An In atom (bonded to 5 O at 2.03 to 2.27 Å; 4.1 Å into the amorphous InGaZnO4 from the interface) in a stack of amorphous InGaZnO4 with an amorphous SiO2 overlayer was studied in HSE06 ΔSCF (remark: atoms' shifts narrowly missed their lab check; one small model of the interface), where its ΔBE(In 3d) vs. the amorphous InGaZnO4 interior mean equals 0.14 eV.
Within r2SCAN, an In atom (neighbours O at 1.96, 2.08, 2.10 and 2.14 Å; nearest metal Ga at 3.14 Å; 2.45 Å from the defect) at an O vacancy (charge +2; the missing O was bonded to 1 In, 1 Ga and 2 Zn; nearest metals In at 2.4 Å, Zn at 2.5 Å, Zn at 2.8 Å, Ga at 3.0 Å and Ga at 3.3 Å) in a-In–Ga–Zn–O with cation ratio In:Ga:Zn = 1:3:2 (remark: such values missed their lab check, which had only other elements; a learned potential made the glass) is found to have a ¹¹⁵In quadrupolar coupling constant C_Q of -298 MHz and an EFG asymmetry parameter η of 0.46.
An O atom (bonded to 2 Ga and 1 Zn; 2.43 Å from the defect) at an O vacancy holding two H (charge 0; as two H on metals; the missing O was bonded to 3 Ga; nearest metals Ga at 1.6 Å, Ga at 2.2 Å, Ga at 3.1 Å, Zn at 3.2 Å and Ga at 3.3 Å) in amorphous Ga-Zn oxide (Ga:Zn = 2:1) was studied in r2SCAN (remark: such values missed their lab check; a learned potential made the glass; the sign means little, as η is near 1), where its ¹⁷O quadrupolar coupling constant C_Q equals -3.48 MHz and its EFG asymmetry parameter η equals 0.98.
Within ωB97X-D3(BJ), the transition state of the gas-phase protolysis Ru(EtCp)2 + HI → Ru(EtCp)I + EtCpH (singlet path; EtCpH: 1-ethylcyclopentadiene) is found to have a magnitude of the imaginary vibrational frequency of 301 1/cm and an overall charge on the first reactant's atoms by Hirshfeld (stockholder) partitioning of 0.55 e.
the surface reaction Ta(N(CH3)2)(NH)(ads) → Ta(NH)(ads) + N(CH3)2(ads) on N-terminated ε-TaN(10-11) was studied in harmonic transition-state theory on r2SCAN+rVV10//rev-vdW-DF2 (remark: the same calculation in rev-vdW-DF2 missed its lab check on barriers), where its log10 k_fwd (s⁻¹) at 200 °C equals 4.0, its log10 k_fwd (s⁻¹) at 300 °C equals 5.6, its log10 k_fwd (s⁻¹) at 400 °C equals 6.8 and its log10 kb (s⁻¹ per site, unit coverages) at 300 °C equals 7.3.
Within RPBE on rescaled r2SCAN geometries, carbon trapped by the silicon vacancy in titanium disilicide (space group #70) (C coordinated by 3 Si and 1 Ti, vacancy formation energy included, C from CH4 releasing H2, removed Si referenced to elemental Si) (remark: not checked against measurements) is found to have a solution energy without ZPE correction of 4.42 eV and a solution energy including r2SCAN zero-point energy of 3.86 eV.
Within PBEsol with spin–orbit coupling + Landauer transport, the (323) twin boundary in C11b WSi2 (remark: the same calculation in r2SCAN missed its lab check on pure metals' clean boundaries; sensitive to the cell, as the crystal has few channels) is found to have an ASR (area-specific resistance) of 13.8 fΩ m², a mean probability of electron backscattering at the interface of 66.7 % and an area-normalized Landauer conductance of 0.04839 ×10¹⁵ S/m².
Within transition-state theory on RPBE//r2SCAN+rVV10, the reaction SiH2Cl* → SiHCl* + H* (decomposition of an adsorbed fragment; the group's H moves to a surface Si atom that is bonded to its site, and its Si atom bonds to a surface Si atom that is bonded to its site) at neighbouring atoms of two dimers in one row (Si-SiH2Cl and Si-Cl) on otherwise clean Si(001)-2×1 (2.36 nm² cell) (remark: r2SCAN+rVV10 missed its lab check on barriers; a bare dimer is flat rather than buckled in some state) is found to have a log10 of the rate constant in s⁻¹ at 400 °C of 8.2, a log10 of the rate constant in s⁻¹ at 600 °C of 9.2, a log10 of the rate constant in s⁻¹ at 800 °C of 9.8 and a log10 of the rate constant in s⁻¹ at 1000 °C of 10.3.
Y on Ga's site at the antiphase boundary on (110) in GaAs (space group F-43m) (after sliding sideways from the ideal structure, charge 0, relative to its site in the bulk) was studied in r2SCAN (VASP) (remark: not checked against measurements; the reference site may not be converged), where its segregation energy at a site with 1 gallium and 3 arsenic neighbours, 0.9 Å from the fault centre equals 0.680 eV, its site energy at 3.0 Å from the fault center with 4 As neighbors equals -0.180 eV, its site energy at 5.0 Å from the fault center with 4 As neighbors equals -0.001 eV and its site energy at 7.0 Å from the fault center with 4 As neighbors equals -0.086 eV.
the gas-phase reaction NbCl4(NEtMe) → NbCl4 + NEtMe was studied in PBE0-D3(BJ), where its Nb-N bond distance to the departing ligand in the reactant complex equals 1.891 Å, its overall Wiberg-Mayer bond order between the leaving ligand and the rest of the complex equals 1.27, its compliance-based force constant of the bond that breaks equals 418 N/m, its Q_Bader(L), L = leaving ligand, reactant geometry equals -0.22 e and its electronic bond dissociation energy without fragment relaxation equals 390 kJ mol⁻¹.
An In atom (bonded to 5 O; 3.99 Å from the defect) at an O vacancy holding one H (charge +1; as H on metal; the missing O was bonded to 1 Ga and 3 Zn; nearest metals Ga at 1.7 Å, Zn at 2.0 Å, Zn at 2.3 Å, Zn at 2.6 Å and Ga at 3.8 Å) in InGaZnO4 (amorphous, low density, 4.75 g/cm³) was studied in r2SCAN (remark: such values missed their lab check, which had only other elements; a learned potential made the glass), where its ¹¹⁵In quadrupolar coupling constant C_Q equals 242 MHz and its EFG asymmetry parameter η equals 0.60.
near-interfacial V_O defect with one Cl atom added, a-HfO2 on a-In2O3 (2.0 Å deep in a-HfO2, measured from interface 1) was studied in HISS (remark: one site in one model; a lower structure may be missing; not checked against measurements), where its dissociation energy for release of a free Cl atom, defect charge q = +2 in both initial and final states equals 0.57 eV and its binding energy of Cl relative to a free Cl atom (positive if bound), Fermi level at the CBM of amorphous In2O3 equals 2.11 eV.